DFT results

lead mercury sulfide (PbHg$_{2}$S$_{3}$) (Cc)
functional: DFT-r2SCAN
volume: 27.5 Å³ per atom

Fr2Na3I3Cl2 (Cm)
functional: PET-MAD-S 1.6 (machine-learned potential)
volume: 39.2 Å³ per atom